Calculated properties

## tetragonal ordered W$_{0.4}$Mo$_{0.6}$ (I4/mmm), slab: large
r2SCAN results
E$_{ad}$ of N using r²SCAN: -2.21 eV
E$_{ad}$ of O using r²SCAN: -1.93 eV
r2SCAN-calculated ΔΔE_ads(N − O): -0.279 eV

## (11$\bar{2}$0)-oriented hexagonal InY$_2$ surface (P6$_3$/mmc)
RPBE results
remark: on (11−20), next to Y
DFT-RPBE CH$_4$ dissociation barrier starting from the gas-phase molecule: 0.788 eV
RPBE transition-state energy for CH$_4$ dissociation: 0.79 eV
RPBE energy of CH$_4$ fragments coadsorbed on neighboring sites: -0.31 eV

## orthorhombic InNaS$_2$ (Pna2$_1$)
r2SCAN results
volumetric mass density: 3.11 g/cm3
ΔE vs. competing phases: 37 meV atom⁻¹
cohesive energy per atom: 3.42 eV/atom

## tetragonal AgGaS$_3$Zn (I$\bar{4}$2d)
HSE06 results
net magnetization: 0.00 Bohr magnetons per atom

## cubic O$_8$SnSr$_6$ (Fm$\bar{3}$m)
HSE06 results
formation energy per atom: -2.59 eV/atom

## cubic CdS$_4$Sc$_2$ (Fd$\bar{3}$m)
r2SCAN results
lowest antisite pair formation energy: 1.32 eV

## tetragonal BeN$_2$Sr$_2$ (I4/mmm)
r2SCAN results
net magnetization: 0.00 Bohr magnetons per atom

## monoclinic Si$_{24}$SrTa$_{11}$ (C2)
r2SCAN results
volumetric mass density: 8.53 g/cm3
ΔE vs. competing phases: 141 meV atom⁻¹
cohesive energy per atom: 5.91 eV/atom
total density of states (TDOS) at E$_F$: 0.25 per eV per atom

## (101)-oriented tetragonal Ir$_3$Sc$_4$Zn surface (I4/mmm)
r2SCAN results
surface energy: 1.73 J m-2

## (10$\bar{1}$1)-oriented β-Al$_3$Y surface (R$\bar{3}$m)
r2SCAN results
work function φ: 3.40 eV

## orthorhombic GeTe$_4$Zr (Cmc2$_1$)
r2SCAN+rVV10 results
E$_{exf}$: 22.8 meV Å⁻²
E$_{exf}$ (no vdW term): 6.13 meV Å⁻²

## (10$\bar{1}$2)-oriented trigonal Al$_2$Ge$_2$La surface (P$\bar{3}$m1)
r2SCAN results
work function φ: 4.00 eV

## ilmenite-type CuO$_3$V (R$\bar{3}$)
r2SCAN+U results
volumetric mass density: 5.35 g/cm3
ΔE vs. competing phases: 15 meV atom⁻¹

## Hf2TiSi2 (P4/mbm)
r2SCAN results
net magnetization: 0.00 Bohr magnetons per atom

## Ca2ZrO4 (Pbam), (111) surface, atoms: as cut
r2SCAN results
IE (semilocal DFT): 5.89 eV
semilocal EA: 1.51 eV

## Hf7MoO16 (P1), (001) surface
r2SCAN results
remark: may be polar
surface energy: 1.43 J m-2